Simulation summary

| crystal | space group | case | method | remark | maximum zone-center phonon frequency (no LO-TO splitting) [cm-1] |
|---|---|---|---|---|---|
| InAlP2 | P-4m2 | +1.6% biaxial strain in the (001) plane, other dimensions held | PW91 | without LO-TO splitting | 385 |